compound; space group; system; method; remark; isotropic surface stress f (tensile positive) [N/m]
B1 praseodymium arsenide; -; (110) surface plane, a half layer of PrAs termination above PrAs; r2SCAN+rVV10; -; 0.5
monoclinic La6SiSe2S3; C2/m; (100) surface plane, La2SeS termination above La2SiS; r2SCAN+rVV10; -; 1.2
monoclinic YSc3O; P21/c; (001) surface plane, 0.5 Y (out of YSc) termination above Y0.5Sc (out of YSc), Sc2O, Sc2O, YSc, YSc and Sc2O; r2SCAN; -; 0.9
orthorhombic Sc3PtSi3; Pnma; (100) surface plane, Sc termination above PtSi; r2SCAN; -; 0.9
tetragonal HoZrSb; I4/mmm; (101) surface plane, a half layer of Zr termination above Ho; r2SCAN+rVV10; -; 1.2
MgB12C2; Imma; (011) surface, ending in 2 B over Mg; r2SCAN; -; 0.5
O3-type sodium titanium disulfide; -; (0001) surface plane, a half layer of Na termination above S; r2SCAN; -; 0.1
monoclinic Sr13Si14O; C2/m; (001) surface plane, a half layer of SrO termination above Si; r2SCAN; -; 0.8
tetragonal CsCd4As3; P4/mmm; (001) surface plane, a half layer of Cs termination above As; r2SCAN+rVV10; -; -0.1
Cr2VS4; C2/m; (20-1) surface, ending in S over Cr; r2SCAN; -; 0.8
SnGe3Te4; Pmn21; (010) surface, ending in Ge over SnTe4; r2SCAN+rVV10; -; -0.1
rhombohedral TlTmTe2; R-3m; (01-12) surface plane, Te termination above TlTm; r2SCAN+rVV10; 4f levels left out; 0.3
orthorhombic Mg5TiZn6; Cmmm; (100) surface plane, Mg5TiZn6 termination above Mg5TiZn6; r2SCAN; -; 1.7
orthorhombic Ba2IrPtIn4; Amm2; (010) surface plane, Ba2IrPtIn4 termination above Ba2IrPtIn4; r2SCAN; -; 0.7
orthorhombic Y6Ru2In; Immm; (011) surface plane, a half layer of In termination above Y; r2SCAN; -; 1.0
monoclinic Sr2PdSb2; C2/m; (001) surface plane, Sb termination above Sr; r2SCAN+rVV10; -; 1.4